First-principles data

At the r2SCAN level, the Mössbauer hyperfine parameters of 121Sb in HfTiCSb (No. 164) shows an isomer shift (IS) at the Sb site relative to InSb of 0.19 mm/s, a quadrupole coupling eQV_zz at the Sb site of 9.20 mm/s, an EFG Vzz (Sb) of -21.0 ×10²¹ V/m² and an EFG asymmetry parameter η at the Sb site of 0.00.